Calculated properties

Q: What does DD-PBE0 on HSE06 geometries give for the point defect Na(Hf) in monoclinic hafnia (charge -2, spin 1/2, about C1 symmetry, nucleus: Hf with 7 O at 2.05 to 2.23 Å, 3.16 Å from the atom with the most spin) (remark: this charge is never the stable one; the isotropic part lacks core polarization)?
A: The ¹⁷⁷Hf isotropic hyperfine parameter a_iso is -4.57 MHz and the axial hyperfine constant b of hafnium-177 with A∥ = a + 2b is -0.18 MHz.